Calculated properties

Crystal  Space group  System  Method  Remark  Result
Ni3Sn-type Al₃La  -  cell and coordinates from the r²SCAN meta-GGA  HSE06 + Boltzmann transport with a constant relaxation time  the same calculation in r2SCAN missed its lab check on Hall coefficients for a constant mean free path; the mean Hall coefficient's sign depends on the scattering that is assumed; so anisotropic that a polycrystal's value can lie far from the mean  ordinary Hall coefficient R0 at 295 K in a weak field parallel to a (negative for electron-like carriers) 5.24 ×10⁻¹⁰ m³/C; ordinary part of the weak-field Hall coefficient at 295 K for H//c (RH < 0 if electron-like) 3.65 ×10⁻¹⁰ m³/C; ordinary ⟨RH⟩ (295 K, B → 0, orientation average) 4.71 ×10⁻¹⁰ m³/C
LaNi9Si2  I41/amd  r2SCAN structure  HSE06 + Boltzmann transport with a constant mean free path  the same calculation in r2SCAN missed its lab check; so anisotropic that a polycrystal's value can lie far from the mean  ordinary Hall coefficient R0 at 295 K in a weak field parallel to a (negative for electron-like carriers) 1.12 ×10⁻¹⁰ m³/C; ordinary part of the weak-field Hall coefficient at 295 K for H//c (RH < 0 if electron-like) 3.34 ×10⁻¹⁰ m³/C; ordinary ⟨RH⟩ (295 K, B → 0, orientation average) 1.86 ×10⁻¹⁰ m³/C
C14 SrMg2  P63/mmc  r2SCAN structure  PBEsol + Boltzmann transport with a constant relaxation time  the same calculation in r2SCAN missed its lab check on Hall coefficients for a constant mean free path  ordinary Hall coefficient R0 at 295 K in a weak field parallel to a (negative for electron-like carriers) 9.68 ×10⁻¹⁰ m³/C; ordinary part of the weak-field Hall coefficient at 295 K for H//c (RH < 0 if electron-like) 3.56 ×10⁻¹⁰ m³/C; ordinary ⟨RH⟩ (295 K, B → 0, orientation average) 7.63 ×10⁻¹⁰ m³/C
CdPb₃Zr₅  P6₃/mcm  cell and coordinates from the r²SCAN meta-GGA  HSE06 + Boltzmann transport with a constant relaxation time  the same calculation in r2SCAN missed its lab check on Hall coefficients for a constant mean free path; so anisotropic that a polycrystal's value can lie far from the mean  ordinary Hall coefficient R0 at 295 K in a weak field parallel to a (negative for electron-like carriers) -5.42 ×10⁻¹⁰ m³/C; ordinary part of the weak-field Hall coefficient at 295 K for H//c (RH < 0 if electron-like) 10.8 ×10⁻¹⁰ m³/C; ordinary ⟨RH⟩ (295 K, B → 0, orientation average) -0.016 ×10⁻¹⁰ m³/C
Pd₂Si₂Y  I4/mmm  cell and coordinates from the r²SCAN meta-GGA  LAK + Boltzmann transport with a constant relaxation time  the same calculation in r2SCAN missed its lab check on Hall coefficients for a constant mean free path  ordinary Hall coefficient R0 at 295 K in a weak field parallel to a (negative for electron-like carriers) 0.871 ×10⁻¹⁰ m³/C; ordinary part of the weak-field Hall coefficient at 295 K for H//c (RH < 0 if electron-like) -1.09 ×10⁻¹⁰ m³/C; ordinary ⟨RH⟩ (295 K, B → 0, orientation average) 0.218 ×10⁻¹⁰ m³/C
LaRuSi3  I4mm  r2SCAN structure  r2SCAN + SOC + Boltzmann transport with a constant relaxation time  the same calculation in r2SCAN missed its lab check on Hall coefficients for a constant mean free path  ordinary Hall coefficient R0 at 295 K in a weak field parallel to a (negative for electron-like carriers) 1.20 ×10⁻¹⁰ m³/C; ordinary part of the weak-field Hall coefficient at 295 K for H//c (RH < 0 if electron-like) 1.69 ×10⁻¹⁰ m³/C; ordinary ⟨RH⟩ (295 K, B → 0, orientation average) 1.36 ×10⁻¹⁰ m³/C
CrB-type CaSi  -  crystal structure from r2SCAN, cell edges c, a, b in order of increasing length  HSE06 + Boltzmann transport with a constant mean free path  the same calculation in r2SCAN missed its lab check; the mean Hall coefficient's sign depends on the scattering that is assumed; so anisotropic that a polycrystal's value can lie far from the mean  ordinary Hall coefficient R0 at 295 K in a weak field parallel to a (negative for electron-like carriers) -14.6 ×10⁻¹⁰ m³/C; ordinary Hall coefficient for B ∥ b and ωcτ ≪ 1 at 295 K (RH < 0 for electrons) 7.53 ×10⁻¹⁰ m³/C; ordinary part of the weak-field Hall coefficient at 295 K for H//c (RH < 0 if electron-like) -0.785 ×10⁻¹⁰ m³/C; ordinary ⟨RH⟩ (295 K, B → 0, orientation average) -2.63 ×10⁻¹⁰ m³/C
Ni3S2  R32  r2SCAN structure  HSE06 + Boltzmann transport with a constant relaxation time  the same calculation in r2SCAN missed its lab check on Hall coefficients for a constant mean free path  ordinary Hall coefficient R0 at 295 K in a weak field parallel to a (negative for electron-like carriers) -1.33 ×10⁻¹⁰ m³/C; ordinary part of the weak-field Hall coefficient at 295 K for H//c (RH < 0 if electron-like) -1.48 ×10⁻¹⁰ m³/C; ordinary ⟨RH⟩ (295 K, B → 0, orientation average) -1.38 ×10⁻¹⁰ m³/C
CNb₂S MAX phase  P6₃/mmc  cell and coordinates from the r²SCAN meta-GGA  LAK + Boltzmann transport with a constant mean free path  the same calculation in r2SCAN missed its lab check; a component's sign depends on the scattering that is assumed; so anisotropic that a polycrystal's value can lie far from the mean  ordinary Hall coefficient R0 at 295 K in a weak field parallel to a (negative for electron-like carriers) 0.700 ×10⁻¹⁰ m³/C; ordinary part of the weak-field Hall coefficient at 295 K for H//c (RH < 0 if electron-like) -0.084 ×10⁻¹⁰ m³/C; ordinary ⟨RH⟩ (295 K, B → 0, orientation average) 0.438 ×10⁻¹⁰ m³/C
B₄Lu  P4/mbm  cell and coordinates from the r²SCAN meta-GGA  HSE06 + Boltzmann transport with a constant mean free path  the same calculation in r2SCAN missed its lab check; so anisotropic that a polycrystal's value can lie far from the mean  ordinary Hall coefficient R0 at 295 K in a weak field parallel to a (negative for electron-like carriers) -2.49 ×10⁻¹⁰ m³/C; ordinary part of the weak-field Hall coefficient at 295 K for H//c (RH < 0 if electron-like) -10.1 ×10⁻¹⁰ m³/C; ordinary ⟨RH⟩ (295 K, B → 0, orientation average) -5.03 ×10⁻¹⁰ m³/C
Al₄Ba₃Pt₄  Cmcm  structure optimized with r2SCAN, axes chosen so that c > a > b  HSE06 + Boltzmann transport with a constant relaxation time  the same calculation in r2SCAN missed its lab check on Hall coefficients for a constant mean free path  ordinary Hall coefficient R0 at 295 K in a weak field parallel to a (negative for electron-like carriers) -8.46 ×10⁻¹⁰ m³/C; ordinary Hall coefficient for B ∥ b and ωcτ ≪ 1 at 295 K (RH < 0 for electrons) -10.1 ×10⁻¹⁰ m³/C; ordinary part of the weak-field Hall coefficient at 295 K for H//c (RH < 0 if electron-like) 1.42 ×10⁻¹⁰ m³/C; ordinary ⟨RH⟩ (295 K, B → 0, orientation average) -5.71 ×10⁻¹⁰ m³/C
InS₂Ta  P6₃/mmc  cell and coordinates from the r²SCAN meta-GGA  HSE06 + Boltzmann transport with a constant mean free path  the same calculation in r2SCAN missed its lab check; without dispersion, so weakly bound layers or chains may lie too far apart; so anisotropic that a polycrystal's value can lie far from the mean  ordinary Hall coefficient R0 at 295 K in a weak field parallel to a (negative for electron-like carriers) 4.37 ×10⁻¹⁰ m³/C; ordinary part of the weak-field Hall coefficient at 295 K for H//c (RH < 0 if electron-like) -2.59 ×10⁻¹⁰ m³/C; ordinary ⟨RH⟩ (295 K, B → 0, orientation average) 2.05 ×10⁻¹⁰ m³/C